Calculated properties

We ran HSE06-D3(BJ)//r²SCAN+rVV10 on the reaction N-H* + InMe3 → N-InMe2* + CH4 (first ligand exchange) on amorphous Si3N4 with 4.3 NH2 and 4.3 NH per nm² (1.16 nm² cell) (remark: r2SCAN+rVV10 missed its lab check on barriers; its edge-sharing tetrahedra may be unusually reactive; one patch of a glass that a learned potential made) and found that its ΔE‡ relative to the adsorbed reactants is 1.25 eV, its TS energy relative to isolated reactants is -0.15 eV, its reverse activation barrier Ea,r with respect to the adsorbed products is 1.66 eV and its effective barrier with desorption included (largest climb from any state to a later one along the reaction path) is 1.25 eV.

We ran binary-encounter-Bethe (BEB) theory on G0W0 levels//ωB97X-D3(BJ) on gaseous MgCl(OSiMe3) (name: chloro(trimethylsiloxo)magnesium) (remark: not checked against measurements) and found that its electron kinetic energy at the ionisation cross-section peak (E_peak) is 69 eV.

When Ca on the Ga site next to S on the N site in wurtzite gallium nitride (space group P6₃mc) (charge 0, C3v symmetry, local vibrational mode: the highest of 2, 2-fold degenerate, in a phonon gap) is calculated with DFT-r2SCAN, the fractional contribution of the defect's sulfur atom to the kinetic energy of the mode is 0.69, the fraction of the mode's kinetic energy on a Ca atom 2.52 Å from the defect's S atom is 0.12, the fraction of the mode's kinetic energy on a Ga atom 2.22 Å from the defect's S atom (larger fraction of 2 such atoms) is 0.08 and the squared amplitude of the normalised mass-weighted eigenvector on a Ga atom 2.22 Å from the defect S, smaller of 2 such values is 0.08.

We ran PBEsol on rescaled r²SCAN geometries on S migration by the interstitial mechanism in RuO2 (space group P42/mnm) (remark: not checked against measurements; run without spin, though r2SCAN would give the crystal moments; a lower path may have been missed) and found that its Em along [001] (no ZPE) is 1.09 eV and its activation energy for migration parallel to [001] including r2SCAN zero-point energy is 1.02 eV.

We ran LAK with a full core hole on r²SCAN geometries on an O atom (of a hydroxyl; neighbours Zn at 2.20 Å (which has 5 O), In at 2.25 Å (6 O), In at 2.32 Å (5 O), In at 2.46 Å (6 O); H at 0.975 Å; 0.98 Å from the defect) at interstitial H (charge +1; as a hydroxyl; nearest metals Zn at 2.6 Å, In at 2.6 Å, In at 2.7 Å, In at 2.7 Å and In at 2.8 Å) in amorphous oxide with a metal composition of In:Ga:Zn = 5:1:3 (1 eV broadening, energy scale calibrated to ZnO's measured peak) (remark: such values missed their lab check; a learned potential made the glass) and found that its O K-edge XANES onset energy at σ = 0.25 Mb is 533.50 eV, its intensity-weighted mean energy of the O K-edge absorption (528–548 eV) is 539.30 eV, its oxygen K-edge absorption peak energy (1st of 2 peaks) is 536.3 eV and its energy of the 2nd of 2 maxima in the oxygen K-edge X-ray absorption spectrum is 539.3 eV.

We ran collision-limit rate theory on r²SCAN-D4//ωB97X-D3(BJ) on the gas-phase reaction TiH₂Br₂ + H₂ → TiH₃Br + HBr (remark: the same calculation in ωB97M-V missed its lab check on rates; no saddle was found, and the real rate may be far lower) and found that its log10 of an upper bound on the high-pressure-limit rate coefficient in cm³ molecule⁻¹ s⁻¹ at 100 °C is -37.7, its log10 of an upper bound on the high-pressure-limit rate coefficient in cm³ molecule⁻¹ s⁻¹ at 200 °C is -31.4, its log10 of an upper bound on the high-pressure-limit rate coefficient in cm³ molecule⁻¹ s⁻¹ at 300 °C is -27.4 and its log10 of an upper bound on the high-pressure-limit rate coefficient in cm³ molecule⁻¹ s⁻¹ at 400 °C is -24.5.

When antipolar orthorhombic Pbca HfO₂ with an yttrium cation fraction of 12.5% and a compensating oxygen-vacancy concentration of 3.12% of O sites (clamped to the polar phase's (001) plane at -2% biaxial strain, in its own lowest orientation, one quasi-random Hf28Y4O62 cell) is calculated with r²SCAN+rVV10, the effective coordination number (ECN) of Y is 6.7, the mean bond length at Y sites is 2.278 angstrom, the effective coordination number (ECN) of Hf is 6.6, the mean bond length at Hf sites is 2.122 angstrom, the effective coordination number (ECN) of O is 3.4 and the mean bond length at O sites is 2.133 angstrom.

When an O vacancy with one H 3.7 Å away (charge 0; as H on metal; the missing O was bonded to 3 Ga; the metals nearest to the vacant site are Ga at 1.5 Å, Zn at 2.1 Å, Ga at 2.6 Å, Ga at 3.1 Å and In at 4.0 Å) in amorphous oxide with a metal composition of In:Ga:Zn = 1:4:1 is calculated with DFT-HSE06 (remark: not checked against measurements; a learned potential made the glass; a separate and much higher structure than the next lower charge's), the energy above the average of the two neighbouring charge states (positive values indicate a form that is never stable) is 1.72 eV.

We ran r²SCAN+rVV10 on an isolated slab of 7 cation layers cleaved from bulk α-Al₂O₃ (corundum, R3̄c) along the (0001) plane (indexed on a 4.8 × 4.8 × 13.0 Å cell, 2×2 cell, bare, doped with 1 In for Al per 78 Å² cell, dopants in the outermost cation layer) (remark: not checked against measurements) and found that its dopant-induced mean bond-vector change of cation layer 1 (layers counted from the face near the dopants) is 0.07 angstrom, its dopant-induced mean bond-vector change of cation layer 2 (layers counted from the face near the dopants) is 0.03 angstrom, its dopant-induced mean bond-vector change of cation layer 3 (layers counted from the face near the dopants) is 0.01 angstrom, its dopant-induced mean bond-vector change of cation layer 4 (layers counted from the face near the dopants) is 0.00 angstrom, its dopant-induced mean bond-vector change of cation layer 5 (layers counted from the face near the dopants) is 0.00 angstrom and its dopant-induced mean bond-vector change of cation layer 6 (layers counted from the face near the dopants) is 0.00 angstrom.

We ran PBEsol ΔSCF on r²SCAN+rVV10 geometries on a surface Hf atom (bonded to 3 O and 4 F, and to O of the adsorbate; 2.2 Å below the adsorbate-free surface's top heavy atom) beside intact adsorbed O3 on fluorinated (1̄11) surface of monoclinic HfO₂ with 18.3 F atoms per nm² (coverage 0.76 per nm²) (remark: its lab check passed, but had no case like this; the surface is metastable, as it has a lower form; less sure for a transition metal in a compound) and found that its Hf 4f7/2 CLS relative to the substrate component is 1.01 eV.

We ran r²SCAN + harmonic transition-state theory on Br hopping between interstitial positions in ruthenium monosilicide (space group Pm3̄m) (on the way Br takes a site of Si and pushes that atom out) (remark: not checked against measurements; the small cell strains the interstitial, raising its energy; the small cell strains the saddle, raising its energy; one saddle of the network is mostly a move of host atoms, with an assumed prefactor; the barrier differs much at the rougher settings that chose the path; most of the impurity would be trapped at vacancies, so a measured diffusivity would be lower) and found that its log10 of the diffusion coefficient in m²/s at 100 °C is -22.4, its log10 of the diffusion coefficient in m²/s at 400 °C is -15.5, its log10 of the diffusion coefficient in m²/s at 800 °C is -12.5, its diffusion activation energy Q (from the slope of the Arrhenius plot at 400 °C) is 1.11 eV and its log10 of the diffusion pre-exponential factor D0 (m²/s) at 400 °C is -7.2.

When intact adsorbed HNEtMe on bare Cu(111) (coverage 1.14 per nm²) is calculated with r²SCAN on r²SCAN+rVV10 geometries, the work function (WF) of the surface with the adsorbed species is 3.65 eV.

We ran r²SCAN with half a core hole on an O atom (neighbours Zn at 1.91 Å (which has 4 O), Zn at 1.96 Å (3 O), Zn at 2.00 Å (4 O), Zn at 2.14 Å (4 O); 2.91 Å from the defect) at an O vacancy (charge +2; the missing O was bonded to 3 Zn; nearest metals Zn at 1.8 Å, Zn at 1.9 Å, Ga at 3.0 Å, Ga at 3.1 Å and Ga at 3.2 Å) in amorphous Ga-Zn-O with Ga:Zn = 1:2 (1 eV broadening, energy scale calibrated to ZnO's measured peak) (remark: not checked against measurements; a learned potential made the glass; includes a lasting rearrangement of the glass) and found that its absolute height of the 1st of 3 peaks in the oxygen K-edge absorption spectrum is 1.46 Mb, its O K-edge XAS peak cross-section (peak 2 of 3) is 0.70 Mb and its peak absorption cross section σ_peak at the oxygen K edge (3rd peak out of 3) is 0.64 Mb.

We ran ωB97M-V/C-PCM//B3LYP-D4 on the reaction Ge(GeH₃)(OH)₂-GeH₃ + H2O (Ge-Ge cleavage, aqueous, Ge cluster model) (1 further explicit water, in pure water, direct path with no adduct) (remark: this method missed its lab check; ωB97M-V's barriers for Ge and SiGe are far above those from measured etch rates) and found that its Gibbs free energy of activation ΔG‡ at 25 °C for the greatest climb from the reactants or any previously reached minimum is 153.2 kJ mol⁻¹ and its log10 of the per-bond transition state theory rate in s⁻¹ at 25 °C in pure H2O is -14.0.

We ran RPBE on diffusion of the In_Co-Vac_Co complex in α-cobalt (path: the lowest for long-range travel) (remark: a rival form or path lies close; this method missed its lab check) and found that its migration volume (positive if pressure raises the barrier) is 2.2 Å³, its biaxial strain sensitivity of the activation energy for migration, (001) plane, tension positive is -18 meV/%, its minimum strain derivative of the migration barrier over orientations, uniaxial stress along [100] (tensile strain positive) is -41 meV/% and its max. dE_m/dε over orientations (uniaxial stress ∥ [100], tensile ε > 0) is 50 meV/%.

We ran rev-vdW-DF2//r²SCAN+rVV10 on the etch step (*O)2SiF2 + HF(g) → (*O)SiF3 + *OH (HF breaking the Si-O back bond; once the site has reacted with 1 HF) on SiO₂ (amorphous, F coverage 4.1 nm⁻²) (at the Si that starts bonded to F at 1.56, F at 1.57, O at 1.60 and O at 1.60 Å, whose 1.60 Å bond breaks, 1.45 nm² cell) (remark: r2SCAN+rVV10 missed its lab check on barriers; one patch of a glass that a learned potential made; one site of one small amorphous model; the surface is metastable, as it has a lower form) and found that its reaction barrier measured from the adsorbed initial state is 1.05 eV, its TS energy relative to isolated reactants is 0.74 eV, its activation energy of the reverse reaction is 1.08 eV and its overall forward barrier (maximum energy rise between any two states in reaction order) is 1.05 eV.